{"formula": "argon at the sigma-3 (110) CSL twist boundary of body-centred cubic Mo", "case": "A = 0.84 nm² per solute", "xc": "DFT-PBEsol", "remark": "only its sign in r2SCAN was checked against measurements", "free-surface minus interface segregation energy per solute atom (Rice-Wang, negative = embrittling), with the solute at its as-cleaved surface site [eV]": -5.81}